Calculated properties

We ran r²SCAN+rVV10 on YBi3O4Se2 (space group Amm2) (-1% biaxial strain in the (001) plane) and found that its E_strain is 2.648 meV atom⁻¹ and its average in-plane stress (tensile positive) is -2.348 GPa.